[DFT-r2SCAN] orthorhombic NaUO₂(BO₃) (space group Pbcm): average QTAIM atomic volume of Na = 9.3 Å³, average QTAIM atomic volume of U = 14.2 Å³, average QTAIM atomic volume of B = 1.5 Å³, average QTAIM atomic volume of O = 16.3 Å³
[r2SCAN+rVV10] trigonal RbKNbBr₆ (space group P3̄1c): average QTAIM atomic volume of Rb = 29.4 Å³, average QTAIM atomic volume of K = 22.6 Å³, average QTAIM atomic volume of Nb = 13.4 Å³, average QTAIM atomic volume of Br = 41.7 Å³
[r2SCAN+rVV10] La6AsSe2S3 (space group C2/m): average QTAIM atomic volume of La = 23.0 Å³, average QTAIM atomic volume of As = 33.9 Å³, average QTAIM atomic volume of Se = 32.6 Å³, average QTAIM atomic volume of S = 28.5 Å³
[DFT-r2SCAN] monoclinic K₂NaTlO₃ (space group P2₁/c): average QTAIM atomic volume of K = 20.9 Å³, average QTAIM atomic volume of Na = 8.9 Å³, average QTAIM atomic volume of Tl = 21.7 Å³, average QTAIM atomic volume of O = 19.4 Å³
[r2SCAN+rVV10] triclinic C₁₀H₂₆O₆P₂Sn (space group P1̄): average QTAIM atomic volume of Sn = 12.5 Å³, average QTAIM atomic volume of H = 7.2 Å³, average QTAIM atomic volume of C = 9.3 Å³, average QTAIM atomic volume of P = 3.7 Å³, average QTAIM atomic volume of O = 16.1 Å³
[DFT-r2SCAN] triclinic BaZnGa (space group P1̄): average QTAIM atomic volume of Ba = 31.3 Å³, average QTAIM atomic volume of Zn = 26.1 Å³, average QTAIM atomic volume of Ga = 29.1 Å³
[DFT-r2SCAN] tetragonal CrCo₂Ru (space group P4/mmm): average QTAIM atomic volume of Cr = 10.0 Å³, average QTAIM atomic volume of Co = 11.6 Å³, average QTAIM atomic volume of Ru = 15.8 Å³
[DFT-r2SCAN] tetragonal Ba₂MgZn₄Sn₃ (space group P4̄m2): average QTAIM atomic volume of Ba = 27.7 Å³, average QTAIM atomic volume of Mg = 9.8 Å³, average QTAIM atomic volume of Zn = 22.7 Å³, average QTAIM atomic volume of Sn = 32.1 Å³